DFT results

1. monoclinic ZnIn₂Br₄ (P2₁): r²SCAN, of the electrons alone, at long wavelengths birefringence 0.132, refractive index 2.162
2. antiperovskite Na₃HTe: r²SCAN with independent particles and r²SCAN's gap, at long wavelengths long-wave birefringence by independent particles 0.000, long-wave refractive index by independent particles 2.12
3. trigonal TaB₂Se₄ (P3m1): DFT (PBE) volume 21.1 Å³/atom
4. rhombohedral LuYSb₂ (R3̄m): DFT (PBEsol) phonon-limited resistivity at 300 K along the best direction 17.12 μΩ cm, ratio of the highest to the lowest resistivity by direction 1.00, phonon-limited resistivity at 77 K by Ziman's formula 2.86 μΩ cm, rise of the phonon-limited resistivity with temperature at 300 K 0.36 % per K, Drude lifetime of the electrons at 300 K 35.2 fs, plasma energy in PBEsol 2.85 eV